Simulation summary

formula; space group; case; theory; remark; AFS (sum of spin-up and spin-down) [Å⁻²]; average carrier speed at the Fermi level [×10⁵ m/s]; N(EF) [states/(eV atom)]
δ-AuSn; P63/mmc, #194; -; GGA-PBEsol; not checked against measurements; 27.9; 12.1; 0.335
γ-CuBe; -; -; LAK; not checked against measurements; 48.1; 12.2; 0.235
Heusler LiNi2Sn; -; -; RPBE; "not checked against measurements; the lattice has imaginary phonons at 295 K in one or more functionals"; 40.2; 5.83; 0.633
fluorite-type NiSi2; -; -; LAK; not checked against measurements; 21.4; 7.94; 0.267
gamma-TiAl; P4/mmm, #123; -; r2SCAN (VASP); not checked against measurements; 33.4; 4.64; 0.768
Pd5AgP; P4/mmm, #123; -; LAK; not checked against measurements; 22.5; 6.80; 0.341
B19 AuCd; -; -; r2SCAN+SOC; not checked against measurements; 32.4; 14.7; 0.263
Au2TiAl; Fm-3m, #225; -; r2SCAN+SOC; "not checked against measurements; the lattice has imaginary phonons at 295 K in one or more functionals"; 22.5; 5.80; 0.417
Ca2MgPd2; Immm, #71; -; HSE; not checked against measurements; 21.4; 9.02; 0.352
NiAs-type PtBi; P63/mmc, #194; -; RPBE; not checked against measurements; 30.1; 9.75; 0.484
Mg2Ni3Si Laves phase; -; -; LAK; not checked against measurements; 19.1; 4.82; 0.368
beta′-AgCd; -; -; LAK; "not checked against measurements; the lattice has imaginary phonons at 295 K in one or more functionals"; 33.5; 16.0; 0.246
MnP-type PdSi; -; -; TASK; not checked against measurements; 22.5; 9.12; 0.235
D022 Al3V; I4/mmm; D022 structure; r²SCAN; not checked against measurements; 3.39; 2.69; 0.196
LiPtGa2; Fm-3m, #225; -; r²SCAN; not checked against measurements; 27.8; 12.0; 0.215
BaAg5; P6/mmm, #191; -; GGA-PBEsol; not checked against measurements; 21.2; 7.06; 0.634
beta-brass (CuZn); -; -; TASK; not checked against measurements; 42.8; 15.0; 0.222
Al5W; P6322, #182; -; r2SCAN+SOC; not checked against measurements; 12.4; 8.10; 0.153
SrAu5; P6/mmm, #191; -; LAK; not checked against measurements; 24.6; 10.5; 0.332
YMgCu4; F-43m, #216; -; r2SCAN+SOC; not checked against measurements; 23.2; 5.87; 0.395
Re3B; Cmcm; -; r2SCAN+SOC; "not checked against measurements; the lattice has imaginary phonons at 295 K in one or more functionals"; 29.6; 4.71; 0.579
MgPd5P; P4/mmm, #123; -; HSE; not checked against measurements; 16.1; 7.75; 0.209
rock-salt TaC; Fm-3m, #225; -; LAK; not checked against measurements; 43.9; 10.6; 0.290
gamma-MoNi3; -; with b the longer of the a and b axes; HSE; "not checked against measurements; this method has a lower state, which isn't used"; 29.3; 4.80; 0.507
Au2ScAl; Fm-3m, #225; -; GGA-PBEsol; "not checked against measurements; the lattice has imaginary phonons at 295 K in one or more functionals"; 30.1; 7.84; 0.482
AlB2; P6/mmm, #191; -; r²SCAN; not checked against measurements; 33.4; 15.8; 0.117
PdAl2; Fm-3m, #225; -; r²SCAN; not checked against measurements; 38.9; 11.7; 0.367
AuCu3-type YSn3; Pm-3m, #221; -; r²SCAN; not checked against measurements; 33.6; 11.0; 0.545
SrPt3Al2; P6/mmm, #191; -; RPBE; "not checked against measurements; the lattice has imaginary phonons at 295 K in one or more functionals"; 18.9; 9.71; 0.260
W2CoB2; Immm, #71; -; HSE; "not checked against measurements; this method has a lower state, which isn't used"; 29.7; 5.24; 0.411
D022 VNi3; I4/mmm; -; LAK; not checked against measurements; 24.6; 3.83; 0.503
NiAs-type NiBi; P63/mmc; -; HSE; not checked against measurements; 32.1; 10.2; 0.404